| formula | symmetry | case | theory | remark | result |
|---|---|---|---|---|---|
| β-trisilicon tetranitride | - | Os_Si defect, charge +2, spin 1, about Cs symmetry, nucleus: N with 2 Si at 1.76 to 1.79 Å and 1 Os at 1.86 Å, 1.86 Å from the atom with the most spin, mean of 2 alike | DD-PBE0 on HSE06 geometries | the ground state is unsure | isotropic ¹⁴N hyperfine coupling a 2.11 MHz; axial ¹⁴N hyperfine coupling b (A∥ = a + 2b) 4.85 MHz; net spin on the atom (in its Voronoi cell) 0.214 electrons |
| a shorted capacitor of wurtzite Al0.67Sc0.33N (0001) between Ru(0001) electrodes | - | 8 cation planes thick, ordered alloy with zigzag chains of the rarer cation, hcp Ru strained to fit the film, abrupt single-domain model, with 1 N added for each outermost cation at its top interface, polarized away from the top interface, planes counted from the interface that the polarization points away from | r²SCAN+rVV10 | not checked against measurements | out-of-plane polar cation-anion offset in cation plane 7 0.46 Å; out-of-plane polar cation-anion offset in cation plane 8 0.51 Å |
| aqueous-phase Si–N bond cleavage of Si(SiH3)3–NHSiH3 (Si-rich nitride cluster) by HF2⁻ ion | - | explicit solvation by 3 further H2O, 1 mol dm⁻³ etchant, by an associative mechanism | r²SCAN-D4/SMD//B3LYP-D4 | this method missed its lab check; the change with temperature is unreliable; ωB97M-V's Si-N barriers are far below those from measured etch rates | log10 of the Eyring rate per bond in s⁻¹ (80 °C, 1 mol/L of etchant) 4.7 |
| amorphous In-Ga-O with In:Ga = 1:2 | - | O atom (bonded to 3 Ga at 1.82 to 1.92 Å), quenched sample no. 5, free of defects | LAK on r²SCAN geometries | such values missed their lab check; a learned potential made the glass | quadrupole coupling C_Q of ¹⁷O 4.74 MHz |
| amorphous-phase Ga2O3 | - | O atom (bonded to 4 Ga; to 3 Ga without the defect; 3.77 Å from the defect) at an O vacancy with one H 2.4 Å away (charge -1; as H on metal; the missing O was bonded to 4 Ga; the metals nearest to the vacant site are Ga at 1.2 Å, Ga at 1.5 Å, Ga at 3.2 Å, Ga at 3.4 Å and Ga at 3.4 Å) | DFT (r2SCAN) | such values missed their lab check; a learned potential made the glass; metals trap two of the electrons | quadrupole coupling C_Q of ¹⁷O 2.75 MHz; field-gradient asymmetry η 0.23 |
| H atom transfer from adsorbed CH3NCH2 to the Al-terminated Ni2Al3(10-11) surface, leaving CH2NCH2* | - | - | RPBE//rev-vdW-DF2 | not checked against measurements | reaction energy (each species adsorbed separately) 0.28 eV |
| cubic strontium titanium oxide | - | Nb_Sr defect | r²SCAN with HSE06 band edges | less sure for a partly filled d or f shell; the host's gap is unsure | transition level above valence band (+3/+2) 2.93 eV; transition level below conduction band (+3/+2) 0.40 eV |
| zinc blende ZnS | - | P_S defect, charge +3, atom: S with 1 P at 2.17 Å and 3 Zn at 2.31 to 2.53 Å, 2.2 Å from the defect | HSE06 ΔSCF on r²SCAN geometries | such values missed their lab check, which had only other elements | core-level S 2p binding-energy shift (relative to the perfect crystal) 2.17 eV |
| OsAl | Pm-3m | Li migration by the vacancy mechanism, on Os's site, paired with a vacancy of Os | optB86b-vdW on r²SCAN geometries | not checked against measurements; an upper bound; activation energies built on it missed their lab check | migration barrier (in all three dimensions) 2.83 eV; top of the highest hop in which the guest moves (above the lowest guest-vacancy pair) 1.19 eV |
| amorphous In-Ga-O with In:Ga = 1:5 | - | Ga atom (bonded to 4 O at 1.83 to 1.86 Å), quenched sample no. 7, free of defects | LAK on r²SCAN geometries | such values missed their lab check; a learned potential made the glass | quadrupole coupling C_Q of ⁷¹Ga 16.7 MHz |
| a-In–Ga–Zn–O with cation ratio In:Ga:Zn = 4:1:1 | - | H atom (neighbours In at 1.91 Å (which has 4 O), In at 2.05 Å (5 O); nearest O at 2.70 and 2.85 Å) at an O vacancy holding one H (charge 0; as H on metal; the missing O was bonded to 3 In; nearest metals In at 1.9 Å, In at 2.3 Å, In at 2.8 Å, In at 3.1 Å and Ga at 3.1 Å) | HSE06 on r²SCAN geometries | a learned potential made the glass; the structure isn't a minimum in HSE06; this form is never the stable one in HSE06 | net s spin on the atom (in its PAW sphere) 0.004 electrons |
| inward O diffusion at the C54 TiSi2(131) surface with Si/Ti termination | - | axis order a < b < c, 1.4 O·nm⁻², most stable surface site → most stable subsurface site within the first 2.15 Å | RPBE on rescaled rev-vdW-DF2 geometries | not checked against measurements | overall barrier (without zero-point energy) 2.37 eV |
| wurtzite aluminium nitride | P63mc | Ti_Al defect, charge -1, spin 1, about C3v symmetry, nucleus: Al with 4 N at 1.83 to 1.90 Å, 3.15 Å from the atom with the most spin, mean of 6 alike | PBEsol on HSE06 geometries | - | quadrupole coupling eQVzz/h of ²⁷Al -3.81 MHz; net spin on the atom (in its Voronoi cell) 0.014 electrons |
| InAlP2 | P-4m2 | Sn_In defect | DFT (r2SCAN) | this charge state isn't settled | distance from the Sn atom to its nearest neighbour, P (charge 0) 2.60 Å; displacement of the Sn atom from the lattice site (charge 0) 0.01 Å |
| gas-phase dissociative electron attachment e⁻ + Ti(NCO)(NMe2)3 → Ti(NCO)(NMe2)2 + NMe2⁻ | - | - | r²SCAN-D4//ωB97X-D3(BJ) | not checked against measurements | thermochemical threshold energy at 0 K 2.98 eV |
| vitreous GeSe | - | reaction Ge-Se + NH3 → Ge-NH2 + H-Se of one molecule with one Ge-Se bond, for a single 2.43 Å bond selected for its low transition-state energy, attacked Ge coordinated by 2 Se and 2 Ge, leaving Se by 2 Ge, Ge–Se–Ge angle 94° | r²SCAN+rVV10 | a learned potential made the glass; the highest of 2 saddles | zero-point correction to the transition-state energy (relative to the free gas and the empty glass) -0.06 eV |